Formula & Space group & Case & Method & Remark & Result \\
\hline
HfZrO4 & #115 & Hf-site Ta (TaHf), 1/4 substitution & mBJ & - & total spin magnetic moment of the cell 1 Bohr magnetons; max. atomic spin moment m_s 0.779 Bohr magnetons \\
KNbO3 & #99 & neutral K monovacancy (VK), calculated in a cell of 30 atoms & DFT (r2SCAN) & - & total spin magnetic moment of the cell 1 Bohr magnetons; max. atomic spin moment m_s 0.114 Bohr magnetons \\
InGaS2 & Pmn21 & neutral In vacancy, 32-atom cell & DFT-LDA & doubtful: the moment doesn't fit the electron count, so bands are partly filled on this k-mesh & total spin magnetic moment of the cell 0.606 Bohr magnetons; max. atomic spin moment m_s 0.225 Bohr magnetons \\
InGaN2 & P3m1 & neutral In vacancy (site 2 of 3), 36-atom cell & PBE+D3(BJ) & - & total spin magnetic moment of the cell 3 Bohr magnetons; max. atomic spin moment m_s 0.697 Bohr magnetons \\
Ge3Si3N8 & #174 & neutral N monovacancy (VN) (next to 3 Ge), calculated in a cell of 28 atoms & DFT (PBEsol) & - & total spin magnetic moment of the cell 1 Bohr magnetons; max. atomic spin moment m_s 0.049 Bohr magnetons \\
B-Ta2O5 & - & O-site N (NO) (site 1 of 3), doped with 10% nitrogen & DFT (r2SCAN) & - & total spin magnetic moment of the cell 1 Bohr magnetons \\
VMo2NbO8 & #47 & Mo-site Bi (Bi_Mo) (site 1 of 2), doped with 25% bismuth & DFT (PBE) & doubtful & total spin magnetic moment of the cell 6.082 Bohr magnetons \\
Ga2AlN3 & Imm2 & Ti substituting for Ga, 1 in 10 & optB88-vdW & - & total spin magnetic moment of the cell 0.925 Bohr magnetons; max. atomic spin moment m_s 0.729 Bohr magnetons \\
MnPd2Li & #225 & Li-site Sn (SnLi), 1/8 substitution & DFT (PBEsol) & doubtful & total spin magnetic moment of the cell 35.29 Bohr magnetons \\
Si2CSn & R3m & neutral Sn vacancy, 28-atom cell & DFT (PBE) & - & total spin magnetic moment of the cell 2 Bohr magnetons; max. atomic spin moment m_s 0.243 Bohr magnetons \\
GaAlO3 & #148 & Al-site Zn (ZnAl), doped with 25% zinc & DFT (PBE) & - & total spin magnetic moment of the cell 1 Bohr magnetons; max. atomic spin moment m_s 0.121 Bohr magnetons \\
MnGeO3 ilmenite & - & Mn-site Au (AuMn), 1/8 substitution & DFT (PBEsol) & - & total spin magnetic moment of the cell 4.095 Bohr magnetons; max. atomic spin moment m_s 4.372 Bohr magnetons \\
YAlO3 & #155 & Al-site Sn (SnAl), 1/8 substitution & DFT (PBEsol) & - & total spin magnetic moment of the cell 1 Bohr magnetons; max. atomic spin moment m_s 0.149 Bohr magnetons \\
W4S3Se3Te2 & #156 & Te-site Bi (BiTe) (site 1 of 2), 1/6 substitution & r2SCAN+rVV10 & doubtful: the moment doesn't fit the electron count, so bands are partly filled on this k-mesh & total spin magnetic moment of the cell 0.586 Bohr magnetons; max. atomic spin moment m_s 0.121 Bohr magnetons \\
Ga2Al2GeO8 & #12 & neutral Ga monovacancy (VGa), calculated in a cell of 26 atoms & DFT (PBEsol) & - & total spin magnetic moment of the cell 3 Bohr magnetons; max. atomic spin moment m_s 0.558 Bohr magnetons \\
TiSi3C4 & #156 & C-site N (NC) (site 4 of 4), 1/16 substitution & DFT-LDA & doubtful & total spin magnetic moment of the cell 0.248 Bohr magnetons; max. atomic spin moment m_s 0.046 Bohr magnetons \\
Si2N2O & #36 & neutral N monovacancy (VN), calculated in a cell of 30 atoms & DFT (PBE) & - & total spin magnetic moment of the cell 1 Bohr magnetons; max. atomic spin moment m_s 0.339 Bohr magnetons \\
LiO & #189 & neutral Li interstitial (Li_i), calculated in a cell of 36 atoms & revPBE & - & total spin magnetic moment of the cell 0.999 Bohr magnetons; max. atomic spin moment m_s 0.181 Bohr magnetons \\
InN & - & N-site Si (SiN), (0001)-oriented, in-plane biaxial strain of -1.5%, 1 of 18 sites doped & DFT (PBEsol) & doubtful: the moment doesn't fit the electron count, so bands are partly filled on this k-mesh & total spin magnetic moment of the cell 0.703 Bohr magnetons; max. atomic spin moment m_s 0.107 Bohr magnetons \\
InGa3O6 & #8 & neutral Ga monovacancy (VGa) (site 1 of 3), calculated in a cell of 30 atoms & DFT (PBE) & - & total spin magnetic moment of the cell 3 Bohr magnetons; max. atomic spin moment m_s 0.542 Bohr magnetons \\
HfZrSi2O8 & #12 & neutral Si monovacancy (VSi), calculated in a cell of 36 atoms & DFT (r2SCAN) & - & total spin magnetic moment of the cell 4 Bohr magnetons; max. atomic spin moment m_s 1.618 Bohr magnetons \\
rutile MnF2 & P42/mnm & Ga substituting for Mn, 1 in 8 & PBEsol+U & doubtful: the moment doesn't fit the electron count, so bands are partly filled on this k-mesh & total spin magnetic moment of the cell 4.214 Bohr magnetons; max. atomic spin moment m_s 4.679 Bohr magnetons \\
HfSnPtSe6 & P3m1 & neutral Hf vacancy, 36-atom cell & r2SCAN+D3(BJ) & doubtful & total spin magnetic moment of the cell 0.223 Bohr magnetons; max. atomic spin moment m_s 0.064 Bohr magnetons \\
NaLi3H4 & #221 & neutral Na monovacancy (VNa), calculated in a cell of 32 atoms & DFT (r2SCAN) & - & total spin magnetic moment of the cell 0.966 Bohr magnetons; max. atomic spin moment m_s 0.059 Bohr magnetons \\
wurtzite GaAs & #186 & Ga-site Fe (FeGa), doped with 25% iron & WC & - & total spin magnetic moment of the cell 3.026 Bohr magnetons; max. atomic spin moment m_s 2.579 Bohr magnetons \\
MnB2VO6 & R-3 & In substituting for V, 1 in 4 & HSE03 & - & total spin magnetic moment of the cell 22 Bohr magnetons; max. atomic spin moment m_s 4.098 Bohr magnetons \\
TiO2 & #181 & O-site F (FO), doped with 16.7% fluorine & PBE+U & - & total spin magnetic moment of the cell 1 Bohr magnetons; max. atomic spin moment m_s 0.504 Bohr magnetons \\
SnSiO4 & #65 & neutral Sn monovacancy (VSn), +1% biaxial strain in the (001) plane ({001} in the parent tetragonal cell), 24-atom supercell & DFT (PBEsol) & doubtful: the moment doesn't fit the electron count, so bands are partly filled on this k-mesh & total spin magnetic moment of the cell 1.504 Bohr magnetons; max. atomic spin moment m_s 0.142 Bohr magnetons \\
Sn3SiGe5C9 & #157 & Sn-site Bi (BiSn), 1/6 substitution & PW91 & doubtful: the moment doesn't fit the electron count, so bands are partly filled on this k-mesh & total spin magnetic moment of the cell 0.615 Bohr magnetons; max. atomic spin moment m_s 0.134 Bohr magnetons \\
InGa3S4 & P3m1 & neutral In vacancy, 32-atom cell & rev-vdW-DF2 & doubtful: the moment doesn't fit the electron count, so bands are partly filled on this k-mesh & total spin magnetic moment of the cell 0.778 Bohr magnetons; max. atomic spin moment m_s 0.164 Bohr magnetons \\
Ba2ZrSnO6 & #225 & Sn-site Al (AlSn), 1/4 substitution & DFT (r2SCAN) & - & total spin magnetic moment of the cell 1 Bohr magnetons; max. atomic spin moment m_s 0.115 Bohr magnetons \\
MgCdF4 & Cmmm & O substituting for F (4-fold site), under +1.5% of biaxial strain in the (010) plane ({110} on the underlying tetragonal axes), 25% O & DFT (PBEsol) & - & total spin magnetic moment of the cell 1 Bohr magnetons; max. atomic spin moment m_s 0.812 Bohr magnetons \\